First-principles data

We ran RPBE on near-interfacial V_O in Si0.75Ge0.25(001)/SiO2/HfO2 (Si0.75Ge0.25 pseudomorphic to Si) (2.6 Å into the amorphous SiO2 from interface 1, the upper (001) face of Si0.75Ge0.25 against SiO2, total charge 0, reaction: among the atoms of Si-Si + H2, a step that breaks H-H and forms Hf-O, Si-H and Si-H) (remark: one path at one site in one model; not checked against measurements) and found that its FS energy referenced to the separated reactants, neutral site and gas-phase H2 is -1.63 eV.

We ran ωB97M-V//ωB97X-D3(BJ) on the gas-phase dissociation MeNO2⁻ → CH2NO2⁻ + H (parent molecule: nitromethane) (remark: not checked against measurements) and found that its energy of dissociation at 0 K is 2.05 eV.

We ran r²SCAN+rVV10 on O-vacancy defect near the interface between Si4O5N2 and Si(001) (1.9 Å into the amorphous Si4O5N2 from interface 1, total charge 0, reaction: among the atoms of Si-Si + H2O, a step that breaks Si-Si and O-H and forms Si-H and Si-H) (remark: one path at one site in one model; not checked against measurements) and found that its energy change from the isolated neutral site and gaseous H2O to the initial state is 0.36 eV and its FS energy referenced to the separated reactants, neutral site and gas-phase H2O is 0.52 eV.

When gaseous ZrS (name: zirconium monosulfide) is calculated with binary-encounter-Bethe (BEB) theory on Hartree-Fock orbitals with an ωB97M-V threshold (remark: not checked against measurements; its ionization threshold is unsure; Hartree-Fock's electronic state may differ from DFT's; a ground state's spin is unsure; spin-contaminated), the total electron-impact ionization cross section Q_ion(50 eV) is 11.3 Å², the total electron-impact ionization cross section Q_ion(70 eV) is 10.9 Å², the total electron-impact ionization cross section Q_ion(100 eV) is 9.88 Å², the total electron-impact ionization cross section Q_ion(200 eV) is 7.17 Å², the total electron-impact ionization cross section Q_ion(500 eV) is 3.96 Å² and the total electron-impact ionization cross section Q_ion(1000 eV) is 2.34 Å².